C_N-C_N in wurtzite AlN (charge +1, spin 1/2, about Cs symmetry, nucleus: Al with 3 N at 1.89 Å and 2 C at 1.94 to 2.30 Å, 1.94 Å from the atom with the most spin) was studied in PBEsol on HSE06 geometries (remark: this charge is never the stable one), where its quadrupole coupling constant CQ(²⁷Al) equals 3.15 MHz and its Voronoi spin population of the atom equals 0.008 electrons.